Computed values

Al3Ga2 in C2/m, In_Ga, 1 out of 12 by DFT (PBE) (remark: doubtful) -> density of states within about 0.4 eV of the Fermi level 0.364 states/eV per atom
ReS4W in Pm by PBE+D3(BJ) -> density of states within about 0.2 eV of the Fermi level 0.450 states/eV per atom